In the lab, AgTe (Pnma) shows a band gap of 0.73 eV (orthorhombic). We ran PBE0 on empressite (AgTe) (structure relaxed with r2SCAN+rVV10) and found that its theoretical band gap is 1.40 eV.

When As2O5 (P212121) is measured, the formation enthalpy is -1.35 eV/atom (291 K). We ran optB88-vdW on orthorhombic diarsenic pentoxide and found that its formation energy is -1.18 eV per atom.

As measured, MoI2 (Cmce) has a formation enthalpy of -0.363 eV/atom. We ran optB86b-vdW on molybdenum(II) iodide (MoI₂) [No. 64] and found that its formation energy is -0.35 eV per atom.

We ran r2SCAN on cubic Laves phase NbCr₂ and found that its cohesive energy is 4.32 eV per atom.